zinc-blende AlP in F-43m, cubic, Sr_Al center / DD-RSH-CAM / nearest-neighbour Sr–P distance, charge state +1 2.82 Å / off-center distance of the Sr dopant, charge state +1 1.06 Å / nearest-neighbour Sr–P distance, charge state 0 2.73 Å / off-center distance of the Sr dopant, charge state 0 0.80 Å